At the r²SCAN+U+rVV10 level, triclinic ScFeSb2O6 in P1 shows a volumetric mass density of 5.13 g/cm3 and a decomposition energy ΔE_d (compound minus competing phases) of 70 meV per atom.
At the DFT-r2SCAN level, orthorhombic WPt2O5 in Pmma shows a volumetric mass density of 9.95 g/cm3, a decomposition energy ΔE_d (compound minus competing phases) of 244 meV per atom and a cohesive energy per atom of 5.36 eV per atom.
At the r²SCAN+rVV10 level, monoclinic Fe3CrAs3 in Cm shows a volumetric mass density of 7.02 g/cm3, a decomposition energy ΔE_d (compound minus competing phases) of 67 meV per atom, a cohesive energy per atom of 4.09 eV per atom and a N(E_F) of 0.50 per eV per atom.
According to r²SCAN+rVV10, NiSnSb2S6 in C2/m has a volumetric mass density of 4.91 g/cm3, a decomposition energy ΔE_d (compound minus competing phases) of 26 meV per atom and a cohesive energy per atom of 3.64 eV per atom.